DFT results

monoclinic Ca-Zn-Ni compound Ca$_2$ZnNi$_2$ in C2/m by r²SCAN+rVV10 → density of electronic states g(E) within roughly 0.4 eV on either side of the Fermi level 0.527 states/eV per atom
trigonal HfW$_3$S$_6$Te$_2$ in P3m1 by vdW-DF3-opt2 → density of electronic states g(E) within roughly 0.4 eV on either side of the Fermi level 0.182 states/eV per atom
cubic La-Sn compound La$_3$Sn in Pm$\bar{3}$m by HSE → density of electronic states g(E) within roughly 0.4 eV on either side of the Fermi level 0.946 states/eV per atom
Hf2TiPt9 in P-3m1, -2.25% biaxial strain in the (0001) plane by MS-B86bl → density of electronic states g(E) within roughly 0.4 eV on either side of the Fermi level 0.367 states/eV per atom, energy difference ΔE with respect to the unstrained lattice 27.28 meV per atom, mean in-plane stress (negative in compression) -13.30 GPa
trigonal V$_3$PtS$_3$Se$_5$ in P3m1 by r²SCAN+rVV10 → density of electronic states g(E) within roughly 0.4 eV on either side of the Fermi level 0.481 states/eV per atom, spin polarization around the Fermi energy 80.70 %, maximum local spin moment 1.285 μB
black phosphorus by LDA → density of electronic states g(E) within roughly 0.4 eV on either side of the Fermi level 0.086 states/eV per atom
orthorhombic cobalt zirconium tantalum silicide Co$_4$ZrTaSi$_4$ in Cmmm by SCAN → density of electronic states g(E) within roughly 0.4 eV on either side of the Fermi level 0.450 states/eV per atom, ΔH$_{mix}$ relative to Co$_2$ZrSi$_2$ (I4/mmm) and Co$_2$TaSi$_2$ (I4/mmm) 3.810 meV per atom
orthorhombic V-W compound V$_2$W in Fmmm by r²SCAN → density of electronic states g(E) within roughly 0.4 eV on either side of the Fermi level 1.168 states/eV per atom
orthorhombic ytterbium silver ruthenium silicide YbAgRuSi$_2$ in F222 by LDA → density of electronic states g(E) within roughly 0.4 eV on either side of the Fermi level 1.980 states/eV per atom
HfZrTa2Se8 in C2/m by vdW-DF-cx → density of electronic states g(E) within roughly 0.4 eV on either side of the Fermi level 0.378 states/eV per atom
orthorhombic Nb-V-Cu compound Nb$_2$VCu$_2$ in Fmmm by LDA → density of electronic states g(E) within roughly 0.4 eV on either side of the Fermi level 0.683 states/eV per atom
triclinic Cr-Mg-Ga compound Cr$_8$MgGa in P$\bar{1}$ by GGA-PBEsol → density of electronic states g(E) within roughly 0.4 eV on either side of the Fermi level 0.799 states/eV per atom, arithmetic mean of the Voigt and Reuss shear moduli 94.70 GPa, modulus of elasticity (Hill average) 247.9 GPa, highest Γ-point phonon frequency of the simulation cell 407.4 cm^-1, ΔH$_{mix}$ relative to Cr$_4$Mg (I4/m) and Cr$_4$Ga (I4/m) -2.794 meV per atom, Poisson's ratio ν$_H$ in the Hill approximation 0.309